First-principles data

MoCr3 (#225) by GGA-PBE (remark: doubtful) → ΔH_mix from the Im-3m end members Cr and Mo 58.74 meV per atom